Simulation summary

Task: estimate the r2SCAN with HSE06 band edges result for Cu on Nb's site in CuNb3O8 [P21/c] (site 4e at 0.25 0.75 0.42) (remark: further charges may be stable).
Answer: number of unpaired spins in charge state -3 1 and number of unpaired spins in charge state -4 0.00

Q: What does r2SCAN with HSE06 band edges give for substitutional Sb on the Te site in scandium tellurate [P42/mnm, No. 136] (remark: further charges may be stable)?
A: The number of unpaired spins in charge state 0 is 1 and the number of unpaired spins in charge state -1 is 0.00.

Q: What does r2SCAN with HSE06 band edges give for substitutional N on the O site in natrotantite (Na2Ta4O11) (Wyckoff position 18e at (0.75, 0, 0.25)) (remark: further charges may be stable)?
A: The number of unpaired spins in charge state +3 is 0.00, the number of unpaired spins in charge state +2 is 1, the number of unpaired spins in charge state +1 is 0.00 and the number of unpaired spins in charge state -1 is 0.00.

Task: estimate the r2SCAN with HSE06 band edges result for Hf vacancy in Ba2Hf3O8 [C2/m] (site 4h at 0 0.26 0.5) (remark: further charges may be stable).
Answer: number of unpaired spins in charge state +3 1, number of unpaired spins in charge state +2 0.00, number of unpaired spins in charge state +1 1, number of unpaired spins in charge state 0 0.00, number of unpaired spins in charge state -1 1 and number of unpaired spins in charge state -3 1

Task: estimate the r2SCAN+rVV10 with HSE06 band edges result for Se on Sb's site in Ca5Al2Sb6 [Pbam] (site 4h at 0.16 0.09 0.5) (remark: further charges may be stable).
Answer: number of unpaired spins in charge state +1 0.00 and number of unpaired spins in charge state 0 1

Q: What does r2SCAN+rVV10 with HSE06 band edges give for substitutional Zr on the Sc site in scandium oxychloride [Pmmn, No. 59]?
A: The number of unpaired spins in charge state +1 is 0.00, the number of unpaired spins in charge state 0 is 1, the number of unpaired spins in charge state -1 is 2 and the number of unpaired spins in charge state -2 is 1.

Task: estimate the r2SCAN with HSE06 band edges result for interstitial O in Ag6SiO4(SeO4) [I41/amd].
Answer: number of unpaired spins in charge state -1 1

Task: estimate the r2SCAN with HSE06 band edges result for substitutional S on the O site in tetragonal germanium dioxide (remark: further charges may be stable).
Answer: number of unpaired spins in charge state +1 1 and number of unpaired spins in charge state 0 0.00

Task: estimate the r2SCAN with HSE06 band edges result for substitutional Fe on the Mg site in magnesium chromate [Cmcm, No. 63] (remark: further charges may be stable).
Answer: number of unpaired spins in charge state +2 4, number of unpaired spins in charge state +1 5 and number of unpaired spins in charge state 0 4

Task: estimate the r2SCAN with HSE06 band edges result for substitutional Mg on the Li site in LiVO2(TeO3) [P212121, No. 19].
Answer: number of unpaired spins in charge state +1 0.00 and number of unpaired spins in charge state 0 1

Q: What does r2SCAN with HSE06 band edges give for a substitutional Y dopant in silicon?
A: The number of unpaired spins in charge state +1 is 0.00, the number of unpaired spins in charge state 0 is 1 and the number of unpaired spins in charge state -1 is 0.00.

Q: What does r2SCAN with HSE06 band edges give for antisite Pd on the Bi sublattice in roterbärite (BiCuPdSe3) (remark: further charges may be stable)?
A: The number of unpaired spins in charge state 0 is 1 and the number of unpaired spins in charge state -1 is 2.

Q: What does r2SCAN with HSE06 band edges give for a missing B atom in lithium boron nitride [P21/c, No. 14]?
A: The number of unpaired spins in charge state +3 is 0.00, the number of unpaired spins in charge state +2 is 1, the number of unpaired spins in charge state +1 is 2, the number of unpaired spins in charge state 0 is 1, the number of unpaired spins in charge state -1 is 0.00 and the number of unpaired spins in charge state -3 is 0.00.

Task: estimate the r2SCAN+rVV10 with HSE06 band edges result for antisite Ga on the Na sublattice in K6Na3GaSb4 [P63/mmc, No. 194] (remark: further charges may be stable).
Answer: number of unpaired spins in charge state +2 0.00, number of unpaired spins in charge state +1 1 and number of unpaired spins in charge state 0 0.00

Task: estimate the r2SCAN with HSE06 band edges result for an O interstitial in Ag2GaBO4 [I-4, No. 82] (remark: further charges may be stable).
Answer: number of unpaired spins in charge state -1 1

Task: estimate the r2SCAN with HSE06 band edges result for Al on Ga's site in Ga3O3(PO4) [R3m].
Answer: number of unpaired spins in charge state +1 1 and number of unpaired spins in charge state 0 0.00

Q: What does r2SCAN with HSE06 band edges give for antisite Lu on the Ga sublattice in Lu5GaS9 [P-1, No. 2]?
A: The number of unpaired spins in charge state +1 is 1 and the number of unpaired spins in charge state 0 is 0.00.

Task: estimate the r2SCAN with HSE06 band edges result for a missing S atom in RbCu2VS4 [Ama2, No. 40] (Wyckoff site 4b, x = 0.25, y = 0.3, z = 0.51) (remark: further charges may be stable).
Answer: number of unpaired spins in charge state +1 1 and number of unpaired spins in charge state 0 0.00

Q: What does r2SCAN with HSE06 band edges give for substitutional Sn on the Ga site in BaGa4O7 [Pmn21, No. 31] (Wyckoff site 4b, x = 0.12, y = 0.68, z = 0.5)?
A: The number of unpaired spins in charge state +1 is 0.00, the number of unpaired spins in charge state 0 is 1 and the number of unpaired spins in charge state -1 is 0.00.

Task: estimate the r2SCAN+rVV10 with HSE06 band edges result for substitutional vanadium on the Mg site in Mg2In2Se5 [P-3m1, No. 164].
Answer: number of unpaired spins in charge state +2 1, number of unpaired spins in charge state +1 2 and number of unpaired spins in charge state 0 3

Task: estimate the r2SCAN with HSE06 band edges result for substitutional C on the N site in BaHfN2 [P4/nmm, No. 129] (2a (0.75, 0.25, 0)) (remark: further charges may be stable).
Answer: number of unpaired spins in charge state 0 1 and number of unpaired spins in charge state -1 0.00

Q: What does r2SCAN+rVV10 with HSE06 band edges give for Mn on Al's site in wurtzite AlSb [P63mc] (remark: further charges may be stable)?
A: The number of unpaired spins in charge state 0 is 4 and the number of unpaired spins in charge state -1 is 5.

Task: estimate the r2SCAN+rVV10 with HSE06 band edges result for Pb on Bi's site in Cs3Bi2Br9 [P-3m1].
Answer: number of unpaired spins in charge state +1 0.00, number of unpaired spins in charge state 0 1 and number of unpaired spins in charge state -1 0.00

Q: What does r2SCAN with HSE06 band edges give for substitutional Fe on the Sn site in ZnIn2SnP4 [I-42m, No. 121]?
A: The number of unpaired spins in charge state 0 is 4, the number of unpaired spins in charge state -1 is 5 and the number of unpaired spins in charge state -2 is 4.